First-principles data

Q: What does PET-OMAD-S (machine-learned potential) give for MgCd2STe2 [Cm]?
A: The formation enthalpy is -0.6 eV atom⁻¹.

Q: What does r²SCAN give for Ca4PSbBr2 [P2/m] (remark: doubtful)?
A: The m$_{e}$* is 0.48 m_e.

Q: What does LDA give for gamma′-Ni3Al [Pm-3m] (remark: doubtful: the smearing may have much effect on the result)?
A: The net magnetic moment μ is 0.0 μB per atom.
As measured, Ni3Al (Pm-3m) has a saturation moment per atom of 0.0563 μB (magnetization measurement).

Q: What does HSE06 give for HfInSe [P4/nmm]?
A: The computed E$_{gap}$ is 0.0 eV.

Task: estimate the HSE06 result for K$_{2}$Li$_{2}$PtO$_{4}$ [C2/m, monoclinic] (-0.5% [001] uniaxial strain).
Answer: lowest q = 0 optical phonon frequency ν$_{opt}$ (minus sign if imaginary) 85.99 cm⁻¹

Task: estimate the PBEsol result for In$_{2}$HgTe$_{2}$ [P2$_{1}$/m, monoclinic].
Answer: unit-cell parameter a 6.097 angstrom, b-axis lattice constant 4.256 angstrom, lattice parameter c 11.52 angstrom, crystal density 7.662 g/cm3, average nearest-neighbour interatomic distance 2.980 angstrom and β (conventional cell) 96.25 deg

Q: What does r²SCAN give for BaSrO4 [Cmmm] (-1% biaxial strain in the (100) plane)?
A: The computed E$_{g}$ (direct) is 3.034 eV.

Q: What does r²SCAN give for Na$_{3}$ReO$_{4}$ [I$\bar{4}$2m, tetragonal]?
A: The m$_{e}$* is 2.77 m_e.

Q: What does SCAN give for YMoB$_{4}$ [P6/mmm, hexagonal]?
A: The average DOS within approximately ±0.2 eV of the Fermi level is 0.274 states/eV per atom.

Task: estimate the SG4 result for BaNiCu [P$\bar{6}$m2, hexagonal].
Answer: K$_{0}$ 53 GPa

Q: What does r²SCAN give for MgCu$_{2}$ZnGa$_{2}$ [P$\bar{3}$m1, trigonal] (in the MgIr$_{2}$ZnGa$_{2}$ lattice)?
A: The average DOS within approximately ±0.2 eV of the Fermi level is 0.251 states/eV per atom, the direction-averaged ω$_{p}$ is 7.366 eV, the ω$_{p}$ (basal plane) is 6.952 eV, the c-axis Drude plasma frequency is 8.130 eV, the orientation-averaged ρλ product is 10.18 10⁻¹⁶ Ω m² and the product of resistivity and electron mean free path in the ab plane is 11.25 10⁻¹⁶ Ω m².

Q: What does mTASK give for magnesium oxide [P6$_{3}$mc, hexagonal]?
A: The computed E$_{gap}$ is 6.4 eV.
When MgO (Fm-3m) is measured, the band gap is 7.7 eV (direct, optical).

Task: estimate the PBEsol result for CuAgHgSnS$_{4}$ [I$\bar{4}$, tetragonal] ((001)-plane biaxial strain: +0.75%).
Answer: lowest q = 0 optical phonon frequency ν$_{opt}$ (minus sign if imaginary) 33.95 cm⁻¹

Q: What does MACE-MPA-0 (machine-learned potential) give for LaSe2 [Immm] (+1.5% biaxial strain in the (010) plane)?
A: The V/N is 30 Å³ per atom.

Task: estimate the r²SCAN result for VRh [Pm$\bar{3}$m, cubic].
Answer: formation enthalpy -0.3 eV atom⁻¹

Task: estimate the GAM result for Ti4CoSi [I422].
Answer: formation enthalpy -0.5 eV atom⁻¹